Simulation summary

Task: estimate the r2SCAN+rVV10 result for ordered TiS1.25Te0.75 (P3m1, trigonal).
Answer: wavenumber of the lowest-lying optical phonon at the Brillouin zone centre (negative if imaginary) 15.51 cm-1